When LaRh2AsP [P4/nmm] is calculated with DFT-r2SCAN, the plasma frequency is 3.42 eV, the rms Fermi velocity is 3.74 ×10⁵ m/s, the resistivity times mean free path is 16.8 ×10⁻¹⁶ Ω m², the lowest plasma frequency is 2.25 eV, the highest plasma frequency is 3.88 eV and the resistivity times mean free path along best axis is 13.3 ×10⁻¹⁶ Ω m².
When orthorhombic Zr3S [Cmcm] is calculated with DFT-r2SCAN, the plasma frequency is 2.60 eV, the rms Fermi velocity is 3.20 ×10⁵ m/s, the resistivity times mean free path is 24.8 ×10⁻¹⁶ Ω m², the lowest plasma frequency is 2.49 eV, the highest plasma frequency is 2.68 eV and the resistivity times mean free path along best axis is 22.8 ×10⁻¹⁶ Ω m².
We ran DFT-r2SCAN on Ca5MgZn [P4/mmm] and found that its plasma frequency is 2.79 eV, its rms Fermi velocity is 4.04 ×10⁵ m/s, its resistivity times mean free path is 28.2 ×10⁻¹⁶ Ω m², its lowest plasma frequency is 2.14 eV, its highest plasma frequency is 3.06 eV and its resistivity times mean free path along best axis is 24.8 ×10⁻¹⁶ Ω m².
We ran DFT-r2SCAN on tetragonal Mg2Rh2Ge [P4/mbm] and found that its plasma frequency is 4.74 eV, its rms Fermi velocity is 5.30 ×10⁵ m/s, its resistivity times mean free path is 13.2 ×10⁻¹⁶ Ω m², its lowest plasma frequency is 3.77 eV, its highest plasma frequency is 6.24 eV and its resistivity times mean free path along best axis is 8.23 ×10⁻¹⁶ Ω m².